## C10H6O2 in P-1
HSE06+D3 results
remark: doubtful
electron band mass: 2.34 m₀

## Ge2N2O in Cmc2_1, applied [100]–[010] shear of +3.38%
GGA-PBEsol results
electron band mass: 0.32 m₀

## Rb2K2CdBi2 in R-3m, +2% biaxial strain in the (10-10) plane
r²SCAN results
electron band mass: 0.20 m₀

## ordered Ga0.5Al0.5N in Cm
r²SCAN results
electron band mass: 0.25 m₀

## SnAl2MgO6 in R3
GGA-PBEsol results
electron band mass: 0.37 m₀

## ordered Ga0.25Al0.75P0.5Sb0.5 in Amm2, -1% uniaxial deformation along [001]
GGA-PBEsol results
electron band mass: 0.13 m₀

## PbSnAlKO6 in R3
r²SCAN results
electron band mass: 0.25 m₀

## ScBiSn2Se2S3 in Cm, biaxial ε∥ = +2.4%, (001) plane
OFR2 results
electron band mass: 0.24 m₀

## Rb4CuAgP2 in Cm
vdW-DF2 results
electron band mass: 0.30 m₀

## LiS (dilithium disulfide) in P6_3/mmc, under biaxial strain of +4.5% in the (0001) plane, other dimensions fixed
MS-PBEl results
electron band mass: 0.66 m₀

## Al4PAsBiSb in Pm
r²SCAN results
remark: doubtful
electron band mass: 0.17 m₀

## ordered HfMo0.5W0.5O5 in Pm, biaxial ε∥ = +1%, (001) plane
r²SCAN results
remark: doubtful
electron band mass: 0.95 m₀

## AgSrBaSb in F-43m
LDA results
remark: doubtful: the gap is so narrow that the bands may be inverted
electron band mass: 0.13 m₀

## NbCsRb2O4 in I-42m
TASK results
remark: doubtful
electron band mass: 2.76 m₀

## Ba3RhC3N3 in P63/m, at 6 GPa
r²SCAN results
electron band mass: 0.70 m₀

## NbSc2SbO8 in Cmmm
r²SCAN results
electron band mass: 0.82 m₀